Calculated properties

crystal  space group  case  method  remark  result  experiment
hafnium ditelluride (HfTe2)  P6_3mc, No. 186  biaxially strained by +2% in the (0001) plane  rVV10  -  electronic DOS in a window of about ±0.2 eV centered on the Fermi energy 0.240 states/eV per atom; strain energy per atom 6.232 meV atom⁻¹; average in-plane stress (σxx + σyy)/2 (tensile > 0) 1.503 GPa  -
Al4N3P  P3m1, No. 156  at a pressure of 6 GPa  PBEsol  -  lowest q = 0 optical phonon frequency ν_opt (minus sign if imaginary) 89.30 cm^-1  -
PtNO2F6  Cmmm, No. 65  at a pressure of 1.5 GPa  HSE06+D3(BJ)  -  net magnetization 0.10 μB/atom  -
HfVC  Pmn2_1, No. 31  -  HSE03  -  atomic volume 13.3 Å^3/atom  -
ScGaZnO4  R3m, No. 160  biaxially strained by +1.5% in the (0001) plane  PBEsol  without LO-TO splitting  top zone-centre optical mode 647 cm^-1  -
Ba4SSe3  Pmmm  -  r2SCAN+D3(BJ)-ATM  doubtful  electron effective mass m* 0.42 mₑ  -
ordered Cs0.5Rb0.5NaS  P4mm, No. 99  -  HSE06  -  lowest q = 0 optical phonon frequency ν_opt (minus sign if imaginary) 57.57 cm^-1  -
InGa5Se5S  Cm  -  r2SCAN+D3(BJ)  -  directional harmonic mean hole mass ⟨1/mh*⟩⁻¹ 0.323 mₑ  -
CsPH2  Imm2  -  HSE06  -  a-axis length 4.769 Å; b-axis length 5.949 Å; cell parameter along the c axis 7.698 Å; density 2.523 g/cm³; mean distance to the closest neighbouring atom 1.868 Å  -
TaRh2Ru  P4/mmm, No. 123  -  HSE06  doubtful: it includes the strain energy of another functional's geometry  formation energy per atom -0.64 eV atom⁻¹  -
Zr3Ti3Ge2As  P-62m, No. 189  biaxially strained by +2% in the (0001) plane  HSE06  -  atomic volume 18.1 Å^3/atom  -
rhombohedral bismuth(III) selenide  -  -  LDA  -  calculated energy gap 0.00 eV  band gap 0.28 eV (tetradymite type)
Sn3TeSeI2  Cm, No. 8  -  PET-OMAD-S (machine-learned potential)  -  atomic volume 34.5 Å^3/atom  -
RuAl7  Cmmm, No. 65  -  HSE06  -  lowest q = 0 optical phonon frequency ν_opt (minus sign if imaginary) 119.8 cm^-1  -
SrZn2AlGe  I4mm  -  MS-PBEl  -  formation energy per atom -0.32 eV atom⁻¹  -
ordered Mg0.5Hg0.5SnP2  I-4, No. 82  -  HSE06  -  atomic volume 25.1 Å^3/atom  -
ordered Hg0.25Cd0.75S0.5Te0.5  P3m1, No. 156  -  HSEsol  -  calculated energy gap 0.45 eV  -
Cd3Ag  Cmmm  -  HISS  -  lowest q = 0 optical phonon frequency ν_opt (minus sign if imaginary) 49.20 cm^-1  -
TaCu3  Pm-3m, No. 221  lattice parameters set to TaCo3 values  HSE12  -  calculated energy gap 0.00 eV  -
Ti7Ir  Pm-3, No. 200  -  LDA  -  formation energy per atom -0.22 eV atom⁻¹  -
Fe3Cu4Ga  P4/mmm  -  HISS  doubtful: the cell isn't fully relaxed  electronic DOS in a window of about ±0.2 eV centered on the Fermi energy 0.295 states/eV per atom; degree of spin polarisation around EF -25.40 %; maximum site-projected spin moment 3.422 Bohr magnetons  -
InGa2  C2/m  -  PBEsol  -  electronic DOS in a window of about ±0.4 eV centered on the Fermi energy 0.413 states/eV per atom  -
ordered PtSi0.25Ge0.75  Cm, No. 8  -  PBEsol  -  lowest q = 0 optical phonon frequency ν_opt (minus sign if imaginary) 47.60 cm^-1  -
BeZnSeTe  Pmm2  +1.5% uniaxial strain along [001]  WC  -  calculated energy gap 1.33 eV  -
CaMg3Se4  Cm  -  r2SCAN  -  highest zone-center phonon frequency of the computed cell 303.2 cm^-1  -
Ga2AlBP4  I-42m, No. 121  -  r2SCAN  -  atomic volume 17.9 Å^3/atom  -
NbCoPb  F-43m, No. 216  -  LDA  -  electron effective mass m* 1.26 mₑ  -
ZrWIr6  P4/mmm  -  PET-OMat-S (machine-learned potential)  -  bulk modulus B 296 GPa  -
Ru2Ir3Ag  P4/mmm, No. 123  -  PBEsol  -  formation energy per atom 0.10 eV atom⁻¹  -
ordered Cd0.25Zn0.75Se0.75Te0.25  Pmm2, No. 25  uniaxial strain ∥ [010]: +2.4%  Stillinger-Weber (force field)  without LO-TO splitting  top zone-centre optical mode 314 cm^-1  -
Ir5Ru  P4/mmm, No. 123  -  r2SCAN  -  density 20.86 g/cm³; mean distance to the closest neighbouring atom 2.699 Å; a-axis length 2.711 Å; cell parameter along the c axis 11.51 Å; mean Ru-site bond distance (CN = 12) 2.695 Å  -
dysprosium aluminate (DyAlO3)  R-3c, No. 167  -  PBEsol  -  net magnetization 1.00 μB/atom  -